DFT results

compound & system & method & remark & result \\
\hline
loss of one H atom from adsorbed SiH$_3$CH$_3$ to the surface, forming SiH$_2$CH$_3$* and H*, on Si-terminated TiSi$_2$ (C54) (111) & - & r2SCAN+rVV10//rev-vdW-DF2 & the same calculation in rev-vdW-DF2 missed its lab check; only an estimate, as no saddle converged & activation barrier from the adsorbed reactant 0.01 eV; energy of the transition state relative to the gas-phase reactant -0.45 eV \\
elementary step C$_2$H$_6$_ad → 2 CH$_3$_ad on Al-terminated Al$_3$Ta(110) & - & RPBE//rev-vdW-DF2 & - & activation barrier from the adsorbed reactant 2.81 eV; energy of the transition state relative to the gas-phase reactant 2.89 eV \\
loss of one O atom from adsorbed MoO$_2$Br$_2$ to the Mo(110) surface, leaving MoOBr$_2$* and O*, at a hydrogen precoverage of 10.7 atoms per nm² & 1.12 nm² cell & rev-vdW-DF2 & this method missed its lab check on clean surfaces' barriers; it may split as it lands; the layer rearranges into a higher form than its reference, and a lower one may exist & activation barrier from the adsorbed reactant 0.46 eV \\
reaction SiCl$_2$* → SiCl* + Cl* on Ru/Si-terminated CsCl-type RuSi(110) & - & rev-vdW-DF2 & this method missed its lab check & activation barrier from the adsorbed reactant 0.55 eV; energy of the transition state relative to the gas-phase reactant -1.99 eV \\
reaction Al(N(CH3)2)(Cp)* → Al(N(CH3)2)* + (Cp)* on Al-terminated RuAl(100) & - & optB88-vdW//rev-vdW-DF2 & the same calculation in rev-vdW-DF2 missed its lab check & activation barrier from the adsorbed reactant 0.49 eV \\
surface reaction cyclo[CCHCHCHCHCH](ads) → cyclo[CCHCHCCHCH](ads) + H(ads) on W(110) & - & optB88-vdW//rev-vdW-DF2 & the same calculation in rev-vdW-DF2 missed its lab check & activation barrier from the adsorbed reactant 1.07 eV \\
reaction Cu(hfac)2* → Cu(hfac)* + hfac* on Al-terminated θ-CuAl2(001) precovered with 15.9 Al per nm² & 1.83 nm² cell, hfac: hexafluoroacetylacetonate & RPBE//rev-vdW-DF2 & it may split as it lands & activation barrier from the adsorbed reactant 0.09 eV \\
reaction Ru(dmbd)(CO)3* → Ru(dmbd)(CO)2* + CO* on Ru(0001) precovered with 3.8 NH per nm² & 1.59 nm² cell, dmbd: 2,3-dimethylbutadiene & optB88-vdW//rev-vdW-DF2 & the same calculation in rev-vdW-DF2 missed its lab check on clean surfaces' barriers & activation barrier from the adsorbed reactant 0.24 eV; energy of the transition state relative to the gas-phase reactant -2.75 eV \\
elementary step SiBr$_2$CH$_3$* + * → CH$_3$* + SiBr$_2$* on tetragonal MoSi$_2$(112) with Si termination & - & RPBE//rev-vdW-DF2 & - & activation barrier from the adsorbed reactant 1.89 eV \\
the reaction Ir(CH2CHCH2)(CO)3* → Ir(CH2CHCH)(CO)3* + H* on Si-terminated IrSi(011) (axes b < a < c) & - & RPBE//rev-vdW-DF2 & - & activation barrier from the adsorbed reactant 1.72 eV; energy of the transition state relative to the gas-phase reactant 0.70 eV \\
dissociation of adsorbed CH$_2$NC into adsorbed CHNC and an adsorbed H atom on Ni-terminated δ-Ni$_2$Si(100) (axes b < a < c) & - & r2SCAN+rVV10//rev-vdW-DF2 & the same calculation in rev-vdW-DF2 missed its lab check & activation barrier from the adsorbed reactant 0.83 eV \\
the reaction CH3C(CH3)OH* → CH3C(CH3)O* + H* on Ir(111) & - & r2SCAN+rVV10//rev-vdW-DF2 & the same calculation in rev-vdW-DF2 missed its lab check & activation barrier from the adsorbed reactant 0.76 eV \\
AlH(CH$_3$)(a) → AlH(a) + CH$_3$(a), RhAl(110), Al/Rh termination & - & r2SCAN+rVV10//rev-vdW-DF2 & the same calculation in rev-vdW-DF2 missed its lab check; a bond is so stretched that an adsorbate may be little more than its pieces; the barrier may be far too high, as the path may not begin at the reactant's lowest pose & activation barrier from the adsorbed reactant 1.47 eV \\
reaction Rh(EtCp)(cod)* → Rh(cyclo[CH2CH2CHCHCH2CHCHCH])(EtCp)* + H* on Rh(111) & cod: 1,5-cyclooctadiene & r2SCAN+rVV10//rev-vdW-DF2 & the same calculation in rev-vdW-DF2 missed its lab check; the slab's lower magnetic state isn't used & activation barrier from the adsorbed reactant 0.65 eV; energy of the transition state relative to the gas-phase reactant -1.31 eV \\
reaction Ni(iPr-amd)2* → Ni(CH3CH(CH2)NC(CH3)NCH(CH3)CH3)(iPr-amd)* + H* on Al/Ni-terminated NiAl(110) & iPr-amd: N,N'-diisopropylacetamidinate & RPBE//rev-vdW-DF2 & the reactant is unbound in this method, so this means little & activation barrier from the adsorbed reactant 1.24 eV \\
reaction Zr(N(CH3)2)2* → Zr(N(CH3)2)* + N(CH3)2* on Si-terminated ZrSi2(021) (axes c < a < b) & - & optB88-vdW//rev-vdW-DF2 & the same calculation in rev-vdW-DF2 missed its lab check & activation barrier from the adsorbed reactant 0.85 eV \\
the reaction CH2CHC* → CHCHC* + H* on Ni/Si-terminated NiSi(010) (axes b < a < c) & - & rev-vdW-DF2 & this method missed its lab check & activation barrier from the adsorbed reactant 1.29 eV \\
the reaction SiHOCH3* → SiOCH3* + H* on Si-terminated HfSi(210) (axes b < c < a) & - & RPBE//rev-vdW-DF2 & - & activation barrier from the adsorbed reactant 0.57 eV \\
CH$_2$CHCH$_2$O* → CH$_2$CHCHO* + H* on Cu(111) & - & optB88-vdW//rev-vdW-DF2 & the same calculation in rev-vdW-DF2 missed its lab check & activation barrier from the adsorbed reactant 0.99 eV \\
SiHBr* → SiBr* + H* on the Si-terminated TaSi$_2$(10$\bar{1}$2) surface & - & RPBE//rev-vdW-DF2 & the surface itself rearranges & activation barrier from the adsorbed reactant 0.05 eV \\
surface reaction CH$_3$CHCH_ads → CH$_3$CCH_ads + H_ads on TiN(100), N/Ti termination & - & optB88-vdW//rev-vdW-DF2 & the same calculation in rev-vdW-DF2 missed its lab check & activation barrier from the adsorbed reactant 1.71 eV \\
dissociation of Ta(NH$_3$)Cl* into Ta(NH$_3$)* and Cl* on N-terminated ε-TaN(10$\bar{1}$1) & - & RPBE//rev-vdW-DF2 & - & activation barrier from the adsorbed reactant 0.78 eV \\
the reaction CCCCC* → CCC* + C2* on Si-terminated PtSi(011) (axes b < a < c) & - & r2SCAN+rVV10//rev-vdW-DF2 & the same calculation in rev-vdW-DF2 missed its lab check; a much lower path may exist & activation barrier from the adsorbed reactant 2.95 eV \\
bond scission in adsorbed cyclo[CH$_2$CH$_2$CHCHCH] yielding CpH(ads) and H(ads) on Al$_3$Sc(111) with a terminating layer of Al and Sc & - & rev-vdW-DF2 & this method missed its lab check & activation barrier from the adsorbed reactant 0.38 eV \\
SiI$_4$* → SiI$_3$* + I* on the Si-terminated NiSi$_2$(111) surface & - & rev-vdW-DF2 & this method missed its lab check; an adsorbate has partly split & activation barrier from the adsorbed reactant 0.05 eV \\
splitting of CHNH$_2$* into co-products NH$_2$* and CH* on the (0001) face of cobalt & - & optB88-vdW//rev-vdW-DF2 & the same calculation in rev-vdW-DF2 missed its lab check & activation barrier from the adsorbed reactant 0.73 eV \\